crystal & space group & method & r2SCAN resistivity of a square wire of width 8 nm at 300 K [μΩ cm] \\
\hline
CuIn₂ intermetallic & P4/mmm & r2SCAN & 22.8 \\
ZrCuGa₂ intermetallic & P4/mmm & r2SCAN & 27.6 \\
LaMgCu₂ intermetallic & P6₃/mmc & r2SCAN & 39.1 \\
Be₇Os₂Si₂B & R3m & r2SCAN & 88.6 \\
L21 AlTaNi₂ & - & r2SCAN & 73.2 \\
δ′-Ti2N & I41/amd & r2SCAN & 50.7 \\
lanthanum bromide LaBr & P6₃/mmc & r2SCAN & 29.4 \\
Sc₂IrPd intermetallic & Fm-3m & r2SCAN & 12.4 \\
ScBC & P6₃/mmc & r2SCAN & 22.0 \\
Pt4Zn2Si & P4/mmm & r2SCAN & 13.7 \\
Sc₂AsS & R-3m & r2SCAN & 37.3 \\
lithium scandium beryllium phosphide LiSc₂Be₆P₆ & P-31m & r2SCAN & 35.9 \\
Zr₃RbC₂O₂ & P3m1 & r2SCAN & 27.9 \\
OsCePN & P4/nmm & r2SCAN & 34.4 \\
Ca₄PdCd₃ intermetallic & Im-3m & r2SCAN & 22.8 \\
YAlSi & Cmcm & r2SCAN & 25.6 \\
sodium calcium copper antimonide NaCaCu₂Sb₂ & P-3m1 & r2SCAN & 21.8 \\
LiPt₂In₄ intermetallic & P4/mmm & r2SCAN & 18.9 \\
Heusler PbPd₂Lu & - & r2SCAN & 65.5 \\
Ti₂NaCO₂ & P-3m1 & r2SCAN & 28.0 \\
SrGaSn intermetallic & P6₃mc & r2SCAN & 38.2 \\
LaSn2 & Cmmm & r2SCAN & 45.3 \\
sodium calcium rhodium hydride NaCa₂Rh₂H₉ & P-3m1 & r2SCAN & 57.4 \\
La₃P₂I & Immm & r2SCAN & 38.2 \\
LiPt₂Be intermetallic & P4/mmm & r2SCAN & 13.3 \\
lithium nickel silicide Li₃Ni₂Si₂ & R-3m & r2SCAN & 17.1 \\
NiCu₂Zn intermetallic & P4/mmm & r2SCAN & 15.2 \\
Zr5Sn3S & P63/mcm & r2SCAN & 40.8 \\
lithium magnesium silicide LiMgSi & F-43m & r2SCAN & 30.0 \\
NbW intermetallic & Imma & r2SCAN & 14.3 \\
scandium iridium tin phosphide Sc₃Ir₃SnP₂ & P-62m & r2SCAN & 17.1 \\
ZrLiSiAs & P4/nmm & r2SCAN & 40.4 \\